| Crystal | Symmetry | Functional | Remark | CBM effective mass [mₑ] |
|---|---|---|---|---|
| Mg4Pb2Se5S | C2/m, No. 12 | DFT (r2SCAN) | doubtful | 0.34 |
| Tl2SrPbBr6 | R3, No. 146 | DFT (LDA) | - | 0.92 |
| Ba2AsI | R-3m, No. 166 | hybrid DFT (HSE06) | - | 0.44 |
| CsRbLi2S2 | P4mm, No. 99 | DFT (r2SCAN) | doubtful | 0.36 |
| copper(I) dicyanamide | Cmcm, No. 63 | r²SCAN+D3(BJ) | - | 0.37 |
| Al3PAsSb | C222_1, No. 20 | hybrid DFT (HSE06) | doubtful | 0.31 |
| strontium pyrotantalate | C2/m, No. 12 | DFT (PBEsol) | - | 2.03 |
| Li3Sr3P2Sb | P-62m, No. 189 | DFT (r2SCAN) | - | 0.35 |
| NaBaCaAgBr6 | R3, No. 146 | TASK | - | 0.70 |
| Si3CO8 | P1, No. 1 | DFT (r2SCAN) | - | 0.59 |
| CaSc2ZrO6 | R-3, No. 148 | DFT (PBEsol) | - | 1.54 |
| YAlCO | R-3m | DFT (PBEsol) | - | 0.38 |
| Ca2PdH4 | I4/mmm, No. 139 | vdW-DF-cx | - | 0.23 |
| NaCaP | P4/nmm, No. 129 | DFT (PBEsol) | - | 0.25 |
| Rb2OsO2F4 | C2/m, No. 12 | DFT (r2SCAN) | doubtful | 4.59 |
| Al3GaInN5 | Imm2, No. 44 | DFT (PBEsol) | - | 0.37 |
| Cs4ZnSb2 | R-3m, No. 166 | PBEsol+SOC | - | 0.26 |
| MgCdZnTe2Se | C2 | AM05 | - | 0.11 |
| ScIn2AlN4 | R3m, No. 160 | DFT (PBEsol) | - | 0.38 |
| NaBC | P-6m2, No. 187 | DFT (PBEsol) | - | 0.33 |
| aluminum orthoniobate | Cmmm, No. 65 | AM05 | - | 0.85 |
| MgCd2HgSeTe3 | Cm, No. 8 | DFT (PBEsol) | - | 0.05 |
| Ba2Sb2O5 | P2_1/c, No. 14 | DFT (r2SCAN) | - | 0.58 |
| InAlPSb | Pmc2_1, No. 26 | DFT (PBEsol) | - | 0.10 |
| SnGe4S2Se3 | R3m, No. 160 | DFT (LDA) | doubtful: the gap is so narrow that the bands may be inverted | 0.12 |
| H4CrO2Br2 | C2/m, No. 12 | HLE16 | doubtful | 1.86 |
| AgMg2GaS4 | I-42m, No. 121 | DFT (PBEsol) | - | 0.21 |
| CuZn2AlS4 | I-42m, No. 121 | DFT (PBEsol) | - | 0.19 |
| KNa2POS3 | Cm, No. 8 | hybrid DFT (HSE06) | - | 0.38 |
| KRb3I4Br2Cl2 | P1, No. 1 | DFT (PBEsol) | - | 0.71 |
| ZnSiSe3 | R-3, No. 148 | HSE06+D3(BJ) | - | 0.39 |
| CsNa2As | Fm-3m, No. 225 | AM05 | - | 0.07 |